crystal; symmetry; method; remark; net magnetization [μB/atom]
Na2B2O5; C2; r2SCAN+rVV10; -; 0.00
MoGeSi; Cmcm, orthorhombic; r²SCAN; -; 0.00
CaPd2As2; I4/mmm; r²SCAN; -; 0.00
Mn2As2O7; C2/m; r2SCAN+rVV10; -; 0.00
SnHgCa; P6_3mc, hexagonal; r²SCAN; -; 0.00
strontium selenogallate (SrGa2Se4); P4/nbm, tetragonal; r²SCAN; -; 0.00
RhCs3ClF5; C2/m, monoclinic; r2SCAN+rVV10; -; 0.00
BaNaP; P-62m, hexagonal; r2SCANh; -; 0.00
Sr2GaN2I; R-3m; r2SCAN+rVV10; -; 0.00
SnNi3NaS2; R-3m, rhombohedral; r²SCAN; the magnetic order is undecided; 0.00
ScBaNaH6; F-43m, cubic; r²SCAN; -; 0.00
ilmenite-type ZnSiO3; R-3; HSE; -; 0.00